LiSc2Ga (Fm-3m) was studied in r²SCAN, where its calculated density equals 3.62 g/cc, its ΔE vs. competing phases equals 35 meV per atom, its cohesive energy equals 3.49 eV atom⁻¹ and its Fermi-level density of states equals 0.66 per eV per atom.

rhombohedral calcium neodymium telluride (CaNd2Te4) (R-3m) was studied in PBE, where its calculated density equals 5.26 g/cc and its ΔE vs. competing phases equals 60 meV per atom.

monoclinic sodium gallium hydride (NaGaH3) (P21/c) was studied in r²SCAN, where its calculated density equals 2.39 g/cc and its cohesive energy equals 2.37 eV atom⁻¹.

monoclinic Ba2GeSe4 (P21/m) was studied in PBE, where its calculated density equals 4.94 g/cc, its ΔE vs. competing phases equals 37 meV per atom and its cohesive energy equals 3.91 eV atom⁻¹.

cubic cesium thallium iron fluoride (Cs2TlFeF6) (Fm-3m) was studied in r²SCAN+rVV10, where its calculated density equals 5.56 g/cc, its ΔE vs. competing phases equals -14 meV per atom and its cohesive energy equals 4.17 eV atom⁻¹.

Within r²SCAN, cubic actinium iridium sulfide (AcIrS) (P213) is found to have a calculated density of 11.34 g/cc and a cohesive energy of 5.65 eV atom⁻¹.

cubic rubidium tantalum sulfide (Rb3TaS4) (I-43m) was studied in PBE, where its calculated density equals 3.43 g/cc, its ΔE vs. competing phases equals 50 meV per atom and its cohesive energy equals 4.09 eV atom⁻¹.

orthorhombic sodium beryllium nitride (NaBeN) (Cmce) was studied in r²SCAN+rVV10, where its calculated density equals 2.39 g/cc, its ΔE vs. competing phases equals -42 meV per atom and its cohesive energy equals 4.05 eV atom⁻¹.

Within r²SCAN+rVV10, Sr3Bi2 (R-3c) is found to have a calculated density of 4.96 g/cc, a ΔE vs. competing phases of 100 meV per atom and a cohesive energy of 3.20 eV atom⁻¹.

Within PBE, tetragonal yttrium nickel silicide (YNi2Si2) (I4/mmm) is found to have a calculated density of 5.79 g/cc, a cohesive energy of 5.43 eV atom⁻¹ and a Fermi-level density of states of 0.64 per eV per atom.

tetragonal CaEu2Cl2F4 (I4/mmm) was studied in r²SCAN, where its calculated density equals 5.22 g/cc, its ΔE vs. competing phases equals 9 meV per atom and its cohesive energy equals 5.14 eV atom⁻¹.

rhombohedral thallium barium telluride (Tl4BaTe3) (R-3m) was studied in r²SCAN+rVV10, where its calculated density equals 7.55 g/cc, its ΔE vs. competing phases equals 22 meV per atom and its cohesive energy equals 3.16 eV atom⁻¹.

orthorhombic cesium nickel sulfide (CsNiS2) (Immm) was studied in r²SCAN+rVV10, where its calculated density equals 3.89 g/cc, its ΔE vs. competing phases equals 97 meV per atom and its cohesive energy equals 3.77 eV atom⁻¹.

orthorhombic LiAlSi2N4 (Pmn21) was studied in PBE, where its calculated density equals 3.07 g/cc, its ΔE vs. competing phases equals 37 meV per atom and its cohesive energy equals 5.56 eV atom⁻¹.

Within r²SCAN, monoclinic cesium copper oxide (Cs14Cu11O13) (C2) is found to have a calculated density of 4.51 g/cc, a ΔE vs. competing phases of 28 meV per atom and a cohesive energy of 3.42 eV atom⁻¹.

Within PBE, V6BeSi (Pm-3) is found to have a calculated density of 5.61 g/cc, a ΔE vs. competing phases of 63 meV per atom and a cohesive energy of 5.28 eV atom⁻¹.

orthorhombic Mn2Se2S (Fddd) was studied in r²SCAN, where its calculated density equals 4.91 g/cc, its ΔE vs. competing phases equals 48 meV per atom, its cohesive energy equals 3.70 eV atom⁻¹ and its Fermi-level density of states equals 0.29 per eV per atom.

Within rev-vdW-DF2, cubic IrTeI (F-43m) is found to have a calculated density of 8.31 g/cc and a ΔE vs. competing phases of 53 meV per atom.

Within r²SCAN, tetragonal thallium copper selenide (TlCuSe) (P4/nmm) is found to have a calculated density of 8.27 g/cc, a ΔE vs. competing phases of 28 meV per atom and a cohesive energy of 3.13 eV atom⁻¹.

Within r²SCAN+rVV10, HgCdTe2 (R3m) is found to have a calculated density of 6.80 g/cc, a ΔE vs. competing phases of 4 meV per atom and a cohesive energy of 2.10 eV atom⁻¹.

Within r²SCAN+rVV10, RbBe2CN3 (C2/c) is found to have a calculated density of 2.63 g/cc, a ΔE vs. competing phases of 17 meV per atom and a cohesive energy of 5.22 eV atom⁻¹.

tetragonal CsMg4Bi3 intermetallic (P4/mmm) was studied in PBE, where its calculated density equals 5.13 g/cc and its cohesive energy equals 2.17 eV atom⁻¹.

tetragonal lutetium iron silicide (LuFe2Si2) (I4/mmm) was studied in r²SCAN, where its calculated density equals 7.61 g/cc, its ΔE vs. competing phases equals -39 meV per atom, its cohesive energy equals 5.16 eV atom⁻¹ and its Fermi-level density of states equals 0.30 per eV per atom.

Measurements on AlO(OH) (Pmn21) find a density of 3.533 g/cm³ (δ). Within PBE, delta-aluminum oxyhydroxide (Pmn21) is found to have a calculated density of 3.42 g/cc, a ΔE vs. competing phases of 35 meV per atom and a cohesive energy of 5.23 eV atom⁻¹.